DFT results

At the r²SCAN+rVV10//PBE0-D3(BJ) level, the gas-phase reaction Al(EtCp) → AlH + cyclo[C(CHCH3)CHCHCHCH] (remark: the same calculation in ωB97M-V missed its lab check on main-group barriers; the saddle lies below the separated products) shows an activation enthalpy at 298 K (one step) of 187.5 kJ/mol.
According to r2SCAN, H_Si in diamond cubic elemental silicon (q = +1, H displaced from the lattice site on relaxation, similar to a vacancy–interstitial complex) (remark: rough, as an atom is too loosely held to be harmonic) has an on-site force constant of H (softest direction) of 1.2 eV/Å², an on-site force constant of H (intermediate direction) of 1.2 eV/Å² and an on-site force constant of H (stiffest direction) of 17.7 eV/Å².
According to r²SCAN+rVV10 with spin–orbit coupling, a vacancy of W beside an adatom of H in free-standing monolayer 2H-WS2 (remark: such values missed their lab check) has a transition level above valence band (-1/-2) of 1.94 eV, a transition level below conduction band (-1/-2) of -0.23 eV and a transition level relative to the vacuum level (-1/-2) of -3.78 eV.
At the r²SCAN+rVV10 level, RuAl(110) slab, initially bare, with F surface coverage of 1.0 atoms per square nanometre (lateral cell area of 1.00 nm²) (remark: r2SCAN+rVV10's magnetism here may be an artefact) shows a number of broken back bonds in the cell of 0.0.
According to HSE06 ΔSCF on r²SCAN+rVV10 geometries, a C atom (bonded to 2 H, C and Si) of intact adsorbed Si(nPr)(OMe)3 on OH-terminated m-HfO₂(-111) (terminal OH: 2.3 nm⁻², bridging OH: 2.3 nm⁻²) (0.76 nm⁻² coverage) (remark: not checked against measurements) has a core-level C 1s binding-energy shift (relative to C bonded to 2 H, C and Si in gaseous Si(nPr)(OMe)3) of -0.89 eV.
At the r²SCAN + transition-state theory level, interstitial H in amorphous In-Zn-O with an In/Zn atomic ratio of 1/3 (realization no. 4 of the 153-atom cell) (remark: a learned potential made the glass; the activation energy is too high, to judge by measurements) shows a log10 of the defect's diffusivity in cm²/s (charge +1, at 100 °C) of -14.4, a log10 of the defect's diffusivity in cm²/s (charge +1, at 200 °C) of -11.6, a log10 of the defect's diffusivity in cm²/s (charge +1, at 300 °C) of -9.7 and a log10 of the defect's diffusivity in cm²/s (charge +1, at 400 °C) of -8.5.
At the TASK level, Al₂Pd (Fm-3m) (remark: not checked against measurements) shows a ballistic conductance per area (across the (001) plane) of 0.953 ×10¹⁵ S/m², a ballistic conductance per area (across the (110) plane) of 0.921 ×10¹⁵ S/m², a ballistic conductance per area (across the (111) plane) of 0.967 ×10¹⁵ S/m² and a ballistic conductance per area (mean over all planes) of 0.947 ×10¹⁵ S/m².
According to PBE0-D3(BJ)/SMD//B3LYP-D4, the splitting of Sn(OH)₃-OSn(OH)₃ (model cluster for SnO₂) at its Sn–O bond by the HF₂⁻ anion together with the NH₄⁺ cation in aqueous medium (1 M pre-complexed etchant, +3 explicit H2O, new metal-ligand bond forms first) (remark: this method missed its lab check; the metal has fewer neighbors than in many solids, so may react far more easily than its film; the metal may hold too few waters; ωB97M-V's barriers on metals are below measured ones; forms with a further bridge, which can be much lower, were left out) has a Gibbs energy barrier at 25 °C (largest rise from the reactants or any minimum reached first) of 47.4 kJ/mol and a log10 of the Eyring rate per bond in s⁻¹ (25 °C, 1 mol/L of preassociated etchant) of 4.5.
At the ωB97M-V//ωB97X-D3(BJ) level, the gas-phase dissociative ionization e⁻ + GeMe3(OiPr) → GeMe2(OiPr) + CH3⁺ + 2 e⁻ (remark: not checked against measurements) shows a thermochemical threshold energy at 0 K of 13.14 eV.
According to PBE0-D3(BJ)//ωB97X-D3(BJ), the gas-phase ion-pair formation e⁻ + SnH2(NMe3) → SnH(NMe3)⁺ + H⁻ + e⁻ (remark: not checked against measurements) has a thermochemical threshold energy at 0 K of 7.94 eV.
At the r2SCAN level, an added Sn atom in a-Ta₄N₅ (atom relaxed after insertion at the largest voids, unweighted mean over sites) (remark: this method missed its lab check; a learned potential made the glass; other atoms move most in some hops; the glass settled further at some sites; single hops understate the barrier to diffusion) shows a barrier of the easiest single hop of 2.06 eV and a solution energy at the easiest hop's saddle (against bulk Sn) of 4.04 eV.
According to r²SCAN with spin–orbit coupling + Boltzmann transport with a constant mean free path, Au₂La (P6/mmm) (after r2SCAN structural relaxation) (remark: the same calculation in r2SCAN missed its lab check; the lattice has imaginary phonons at 295 K in one or more functionals) has an apparent carrier density from the size of the mean Hall coefficient at 295 K of 4.61 ×10²² cm⁻³ and a Hall mobility at 295 K per nm of mean free path of 1.02 cm²/(V s).